First-principles data

Compound  Symmetry  System  Method  Remark  Result
Sc$_{33}$As$_{8}$S$_{32}$  C2/m  -  r2SCAN+rVV10  -  mean atomic volume 19.9 Å3/atom
Ta$_{21}$Se$_{5}$S$_{4}$  P4  -  r2SCAN+rVV10  -  magnetic moment per atom 0.00 μ_B/atom
Cs$_{3}$Li$_{2}$GeAsP$_{2}$  C222  -  rev-vdW-DF2  -  magnetic moment per atom 0.00 μ_B/atom
CsHf$_{9}$N$_{12}$  C2/m  -  a learned potential, on a structure that the potential relaxed and DFT didn't  -  volume after relaxation with a machine-learning interatomic potential instead of DFT 15.78 Å3/atom; E$_{f}$ (MLIP energy and geometry, not DFT-relaxed) -1.640 eV/atom; machine-learned force field energy above the hull of competing phases (MLFF-optimised geometry, not optimised by DFT) 67 meV per atom
Mn$_{2}$CrMo$_{2}$O$_{12}$  Pbcn  (100) slab  DFT-r2SCAN  may be polar  surface formation energy 1.12 J/m²
Na$_{3}$BiSe$_{4}$  I-43m  -  DFT-HSE06  -  calculated minimum direct band gap 0.76 eV; calculated E$_{g}$ (with SOC) 0.79 eV
Hf$_{3}$Pt$_{3}$Sb$_{4}$  I-43d  -  HSEsol  -  mean atomic volume 20.1 Å3/atom
SbAsTe$_{3}$  C2/m  -  DFT-HSE06  -  calculated electronic band gap 0.84 eV